{"compound": "N2 adsorbed on the bare (110) facet of Ta", "system": "molecular adsorption, coverage 0.81 nm⁻²", "method": "rev-vdW-DF2", "remark": "the same calculation in r2SCAN+rVV10 missed its lab check", "ΔE_ads (negative means binding) [eV]": -3.08}
{"compound": "Si2Cl6 surface species on C54-TiSi2(131) with Si and Ti in the outermost layer (axis lengths a < b < c)", "method": "optB88-vdW//rev-vdW-DF2", "remark": "the same calculation in rev-vdW-DF2 missed its lab check", "binding energy to the surface (negative if bound) [eV]": -1.30, "energy of formation from HCl(g), SiH4(g) and H2(g) [eV]": -6.21}
{"compound": "pyridine adsorbed on bare tetragonal SrTiO3(001), SrO-ended", "system": "molecular adsorption, coverage 0.83 nm⁻²", "method": "r²SCAN+rVV10", "remark": "the real surface's reconstruction is left out", "ΔE_ads (negative means binding) [eV]": -0.74}
{"compound": "adsorption structure of H2Se on bare, non-hydroxylated m-ZrO2(-111)", "system": "molecular adsorption, coverage 0.75 nm⁻²", "method": "ωB97M-V//r²SCAN+rVV10", "remark": "not checked against measurements; at best metastable, as a reacted form is lower in r2SCAN+rVV10", "ΔE_ads (negative means binding) [eV]": -0.64}
{"compound": "AlH3(N(CH3)3) adsorbed on Ir(111) precovered with 2.5 Me-amd per nm²", "system": "1.61 nm² cell, Me-amd: N,N'-dimethylacetamidinate", "method": "RPBE//rev-vdW-DF2", "remark": "the same calculation in rev-vdW-DF2 missed its lab check on clean surfaces; it may split as it lands", "binding energy to the surface (negative if bound) [eV]": -1.55}
{"compound": "SiH4 on Mo3Si(110) with Si termination and an F precoverage of 17.7 per nm²", "system": "lateral cell area: 1.35 nm²", "method": "r²SCAN+rVV10//rev-vdW-DF2", "remark": "the same calculation in rev-vdW-DF2 missed its lab check on clean surfaces; the surface itself rearranges; it may split as it lands", "binding energy to the surface (negative if bound) [eV]": -0.19}
{"compound": "Al(N(CH3)2)2(Me-amd) adsorbed on Al/Cu-terminated η2-CuAl(001) (axes b < c < a)", "system": "Me-amd: N,N'-dimethylacetamidinate", "method": "r²SCAN+rVV10//rev-vdW-DF2", "remark": "the same calculation in rev-vdW-DF2 missed its lab check", "binding energy to the surface (negative if bound) [eV]": -3.36, "formation energy relative to Al(s), CH4(g), NH3(g) and H2(g) [eV]": 4.40}
{"compound": "GeH4 adsorbed on hydroxylated wurtzite ZnO(0001), with 5.6 bridging OH per nm²", "system": "coverage 0.92 per nm², intact", "method": "r²SCAN+rVV10", "remark": "not checked against measurements; the slab has an unscreened polarization field", "ΔE_ads (negative means binding) [eV]": -0.39}